Task: estimate the rev-vdW-DF2 result for Al2GaLa2Ge in #187 (+1% equibiaxial strain in (0001)).
Answer: calculated band gap Eg 0.00 eV

Q: What does rev-vdW-DF2 give for AgIr2Cd2Mg in #107?
A: The DOS near EF (about ±0.4 eV) is 0.501 states/eV per atom.

Task: estimate the AM05 result for Sn2Cu2Mg in #12.
Answer: lowest optical-branch frequency at the BZ center (negative for an imaginary mode) 95.52 cm-1

Q: What does PBEsol give for InPdNb3Hf in #1 (remark: without LO-TO splitting)?
A: The highest optical phonon frequency at Γ is 228 cm-1.

Task: estimate the LDA result for Zn2MgS3 in #119.
Answer: calculated Eg (direct) 2.228 eV

Q: What does HSE06 give for GaNiLa2 in #123?
A: The bulk modulus B0 is 59 GPa.

Q: What does HSE06 give for AlCo2Mn in #225 (remark: doubtful; without LO-TO splitting)?
A: The highest optical phonon frequency at Γ is 291 cm-1.

Task: estimate the TPSS result for ZrTiGe in P-62m.
Answer: enthalpy of formation -0.83 eV per atom